DFT results

Task: estimate the ωB97X-D3(BJ) result for gaseous TiCl2(OMe)2⁺ (doublet, cation of: dichlorodimethoxotitanium).
Answer: O–Ti–O angle 105 degrees